Formula & Space group & Case & Functional & Remark & Result \\
\hline
InAu2SbBi2 & Cm & - & MACE-MPA-0 (machine-learned potential) & - & shear modulus (VRH average) 6.18 GPa; modulus of elasticity (Hill average) 17.84 GPa; ν$_{H}$ 0.444; longitudinal wave speed c$_{L}$ in a polycrystal 2.414 km/s; v$_{t}$ (polycrystal) 0.769 km/s; elastic-constant Debye temperature T$_{D}$ 86.08 K \\
Mo1 N4 Nb2 Zr1 & P3m1, No. 156 & - & HSE06 & - & calculated VBM–CBM gap 0.00 eV \\
Cu1 Mg5 O6 & C2/m, No. 12 & silver-for-copper substitution (AgCu), 1 in every 4 substituted & r²SCAN+rVV10 & doubtful: a missing or small moment may come from starting with too little spin, or none & total spin moment per cell 2 Bohr magnetons \\
Bi2 Mg1 Ni2 Zr1 & I$\bar{4}$2d, No. 122 & - & r2SCAN & doubtful: the gap is so narrow that the bands may be inverted & directionally averaged hole effective mass (harmonic mean) 0.216 m0 \\